Simulation summary

compound; symmetry; case; theory; remark; static relative permittivity; expt.
GaAl3As3Sb; Pmm2; -; PBEsol; doubtful; 13.6; -
cubic ordered Ga0.25Al0.75N; P-43m, cubic; -; PBEsol; -; 8.9; -
β-trisilicon tetranitride; -; P = 5 GPa; PBEsol; -; 8.2; Si3N4 (P63/m) at ambient pressure: static permittivity 7.9 (ceramic, hot-pressed, at 10 GHz)
wurtzite magnesium monoxide; -; biaxially strained by +2.25% in the (0001) plane, cell otherwise fixed; PBE; -; 6.6; unstrained MgO (phase not stated): static permittivity 9.65 (298 K, 10 kHz to 1 MHz)